First-principles data

r2SCAN run on Ba2Zn3In4Al [P-4m2] finished: elastic constant C12 = 14.2 GPa
r2SCAN run on Co3Ir [Pmmm] finished: Vzz(Ir) = -10.3 ×10²¹ V/m², EFG asymmetry parameter η at the Ir site = 0.81, modulus of the iridium nuclear quadrupole coupling e²Qq/h = 204 MHz, highest Ir NQR frequency = 113 MHz